Computed values

We ran r²SCAN on NaGaSi2O6 [C2/c] and found that its electrons per atom (filled shells, Ga 4s) is 0.5, its band centre from the valence band top (filled shells, Ga 4s) is -6.15 eV, its electrons per atom (filled shells, Ga 4p) is 0.8, its band centre from the valence band top (filled shells, Ga 4p) is -3.95 eV, its electrons per atom (filled shells, Si 3p) is 0.9 and its band centre from the valence band top (filled shells, Si 3p) is -4.37 eV.
When La3O3P [C2/m, #12] is calculated with r²SCAN, the electrons per atom (filled shells, O 2p) is 4.7 and the band centre from the valence band top (filled shells, O 2p) is -3.99 eV.
We ran r²SCAN on La3Mg2Pt3 [P63/mcm] and found that its electrons per atom (filled shells, La 5d) is 2.3, its band centre from the Fermi level (filled shells, La 5d) is -2.43 eV, its electrons per atom (filled shells, La 4f) is 0.2, its band centre from the Fermi level (filled shells, La 4f) is -2.28 eV, its electrons per atom (filled shells, Pt 5d) is 9.0 and its band centre from the Fermi level (filled shells, Pt 5d) is -3.39 eV.
We ran r²SCAN on Mg4PtRuSi2 [P-6m2, #187] and found that its electrons per atom (filled shells, Ru 4d) is 7.9, its band centre from the Fermi level (filled shells, Ru 4d) is -2.16 eV, its electrons per atom (filled shells, Pt 5d) is 9.2, its band centre from the Fermi level (filled shells, Pt 5d) is -4.51 eV, its electrons per atom (filled shells, Si 3p) is 3.4 and its band centre from the Fermi level (filled shells, Si 3p) is -3.53 eV.